At the PET-MAD-S 1.6+D3(BJ) (machine-learned potential) level, hexagonal ordered GaTe0.75Se0.25 (P-6m2) shows a heat of formation of -0.48 eV atom⁻¹.
According to SevenNet-0+D3(BJ) (machine-learned potential), monoclinic In2GeSiO7 (Cm) has a heat of formation of -2.04 eV atom⁻¹.
According to r2SCAN, CuPt-ordered InAs0.5Sb0.5 (remark: doubtful: it includes the strain energy of another functional's geometry) has a heat of formation of -0.29 eV atom⁻¹.
In experiments on Mg2Sn (Fm-3m), the formation enthalpy is -76.57 kJ/mol. According to r2SCAN+SOC, antifluorite Mg2Sn (Fm-3m) has a heat of formation of -0.24 eV atom⁻¹.
At the MACE-MPA-0 (machine-learned potential) level, tetragonal ScSi2TaO8 (I-4m2) shows a heat of formation of -3.10 eV atom⁻¹.
At the rev-vdW-DF2 level, trigonal PbSi2C2Sn (P3m1) shows a heat of formation of 0.06 eV atom⁻¹.
According to SevenNet-0 (machine-learned potential), cubic ScBSF4 (F-43m) has a heat of formation of -2.26 eV atom⁻¹.
According to PBEsol, SnGe3Te4 (R-3m) has a heat of formation of -0.13 eV atom⁻¹.
At the PBE level, orthorhombic FeCo (Cmmm) shows a heat of formation of -0.01 eV atom⁻¹.
At the PBE+U level, orthorhombic Ni2CdP2O8 (Fddd) shows a heat of formation of -2.07 eV atom⁻¹.
At the PBE level, tetragonal GeWO5 (I4mm) shows a heat of formation of -1.73 eV atom⁻¹.
According to r2SCAN+rVV10, ZrMoS4 (P2/m) (remark: doubtful: it includes the strain energy of another functional's geometry) has a heat of formation of -1.23 eV atom⁻¹.
According to LDA, Si3C2Ge (P3m1) has a heat of formation of 0.15 eV atom⁻¹.
At the PET-OMAD-S (machine-learned potential) level, rhombohedral Cd3Ca2Si (R-3m) shows a heat of formation of -0.30 eV atom⁻¹.
At the PBE+D3(BJ) level, monoclinic TaScCl8 (P2) shows a heat of formation of -1.74 eV atom⁻¹.
At the PBE level, ScBa2NbO6 (P4/mmm) shows a heat of formation of -3.07 eV atom⁻¹.
At the revPBE level, tetragonal TaNa4O4 (I4/m) (remark: doubtful: it includes the strain energy of another functional's geometry) shows a heat of formation of -1.73 eV atom⁻¹.
According to PET-OMAD-S (machine-learned potential), orthorhombic Pb2LiC4 (Amm2) has a heat of formation of 0.76 eV atom⁻¹.
According to r2SCAN, rhombohedral CoRh (R-3m) (remark: doubtful: it includes the strain energy of another functional's geometry) has a heat of formation of 0.05 eV atom⁻¹.
According to PBE, trigonal ordered Cd0.5Zn0.5Te (P3m1) has a heat of formation of -0.44 eV atom⁻¹.
According to PBE+D3(BJ), monoclinic ordered Mg0.25Cd0.25Zn0.5Te (Cm) has a heat of formation of -0.55 eV atom⁻¹.
According to PBEsol+SOC, half-Heusler SnAuMg has a heat of formation of -0.49 eV atom⁻¹.
At the r2SCAN+rVV10 level, trigonal Si6C5Ge (P3m1) (remark: doubtful: it includes the strain energy of another functional's geometry) shows a heat of formation of -0.10 eV atom⁻¹.
At the PBEsol level, trigonal Bi3InGa2 (P-3m1) shows a heat of formation of 0.10 eV atom⁻¹.
At the MACE-MPA-0 (machine-learned potential) level, stannite-type SnMnCu2S4 shows a heat of formation of -0.43 eV atom⁻¹.
According to r2SCAN, rhombohedral Ag6YLu (R-3m) (remark: doubtful: it includes the strain energy of another functional's geometry) has a heat of formation of -0.20 eV atom⁻¹.
According to PBE, rhombohedral ordered Sc0.5In0.5N (R-3m) (remark: doubtful: it includes the strain energy of another functional's geometry) has a heat of formation of -0.76 eV atom⁻¹.
At the PET-OMAD-S (machine-learned potential) level, tetragonal HgSr2H6 (I4/mmm) shows a heat of formation of -0.31 eV atom⁻¹.
At the PBE level, orthorhombic Cr3Ho3B7P (Pmm2) shows a heat of formation of -0.35 eV atom⁻¹.
In experiments on TiCdO3 (hexagonal, R-3), the formation enthalpy is -1186.6 kJ/mol (298 K). According to SevenNet-0 (machine-learned potential), cubic TiCdO3 has a heat of formation of -2.11 eV atom⁻¹.
According to MACE-MPA-0 (machine-learned potential), cubic RuSrO3 (Pm-3m) has a heat of formation of -1.89 eV atom⁻¹.
At the vdW-DF-cx level, orthorhombic ordered Hf0.25Ti0.25Zr0.5O2 (C222) (remark: doubtful: it includes the strain energy of another functional's geometry) shows a heat of formation of -3.54 eV atom⁻¹.